Simulation summary

LiNbO2 (P63/mmc); r2SCAN, averaged at 300 K, over all directions; mean hole mass: 0.72 mₑ
AgCuAl2Te4 (I-4, tetragonal); r2SCAN, without spin-orbit coupling, averaged at 300 K, over all directions; mean hole mass: 0.66 mₑ
ilmenite zinc tin trioxide; r2SCAN+rVV10, averaged at 300 K; mean hole mass: 3.40 mₑ
ScGaO3 (C2/m); r2SCAN+rVV10, averaged at 300 K; mean hole mass: 3.00 mₑ
Mg2Ga2O5 (Ima2, orthorhombic); r2SCAN+rVV10, averaged at 300 K; mean hole mass: 1.00 mₑ
LiHgAsO4 (I-4, tetragonal); r2SCAN, averaged at 300 K, over all directions; mean hole mass: 8.25 mₑ
NaScSnO4 (Pmc21, orthorhombic); r2SCAN+rVV10, averaged at 300 K; mean hole mass: 6.24 mₑ
A-site-ordered perovskite YCu3Cr4O12; r2SCAN+rVV10, without spin-orbit coupling, averaged at 300 K, over all directions; mean hole mass: 2.52 mₑ
olivine-type cadmium orthogermanate; r2SCAN+rVV10, averaged at 300 K; mean hole mass: 2.29 mₑ
RbHg(NO3)Br2 (P63/mmc); r2SCAN+rVV10, averaged at 300 K; mean hole mass: 38.06 mₑ
Y18Cu6TiSi5S42 (R3, rhombohedral); r2SCAN, without spin-orbit coupling, averaged at 300 K, over all directions; mean hole mass: 1.66 mₑ
Ra2Sc2O5 (Pbam); r2SCAN, averaged at 300 K, over all directions; mean hole mass: 4.22 mₑ